Simulation summary

Crystal & Space group & Functional & Magnetization M [μ_B/atom] \\
\hline
CaAcBC₂ & #11 & r²SCAN & 0.0 \\
BaTa₂V₂O₁₁ & #8 & r²SCAN & 0.0 \\
Sc₂RuPd & #225 & r²SCAN & 0.0 \\
Hf₃Hg₂B₄ & #164 & LDA & 0.0 \\
Ca₂Sn₅Sb & #123 & GGA-PBEsol & 0.0 \\
NaTh₂Se₄S₂ & #71 & r2SCAN+rVV10 & 0.0 \\
CaTiO2 & P-6m2 & r²SCAN & 0.0 \\
Sc₅Al₃O₁₂ & #230 & r²SCAN & 0.0 \\
RbLaTiO₄ & #129 & r²SCAN & 0.0 \\
NbGeSb & #129 & r²SCAN & 0.0 \\
Zr5Ir3S & P63/mcm & r²SCAN & 0.0 \\
La₂GeBr₂ & #164 & r2SCAN+rVV10 & 0.0 \\
In₂Sn₂Te₅ & #164 & r²SCAN & 0.0 \\
In₃AsSe₃ & #156 & HSE06+D3 & 0.0 \\
AgScS₂ & #166 & r²SCAN & 0.0 \\
Tc₂Al₂Si & #164 & r²SCAN & 0.2 \\
CuScS₂ & #156 & r2SCAN+rVV10 & 0.0 \\
Li₂CuAs & #63 & r2SCAN+rVV10 & 0.0 \\
BaSrBi₆ & #225 & r2SCAN+rVV10 & 0.0 \\
RbZnP & #129 & r2SCAN+rVV10 & 0.0 \\
HgI4 & C222 & r2SCAN+rVV10 & 0.0 \\
CsBiF₄ & #62 & rev-vdW-DF2 & 0.0 \\
CsPt₂AuTe₄ & #65 & GGA-PBE & 0.0 \\
RbInSBr2 & Cmce & r2SCAN+rVV10 & 0.0 \\